Calculated properties

r2SCAN with spin-orbit coupling run on magnesium cadmium telluride (MgCd2Te3) (Cc) finished: CB-edge spin splitting Δc from r2SCAN = 0.000 meV, CBM k-linear spin-splitting strength (r2SCAN+SOC) = 0.03 eV Å, Rashba contribution to the spin texture at the conduction band edge (r2SCAN) = 0.00 %, valley splitting at the valence band maximum (r2SCAN) = 0.000 meV
r2SCAN with spin-orbit coupling run on Pb6SiO8 (F-43m) finished: CB-edge spin splitting Δc from r2SCAN = 9 meV, CBM k-linear spin-splitting strength (r2SCAN+SOC) = 0.24 eV Å, Rashba contribution to the spin texture at the conduction band edge (r2SCAN) = 100 %, fraction of the CBM spin texture along a single axis (r2SCAN) = 50 %, overall uniaxial spin fraction at the conduction band minimum in r²SCAN = 33 %, valley splitting at the valence band maximum (r2SCAN) = 0.000 meV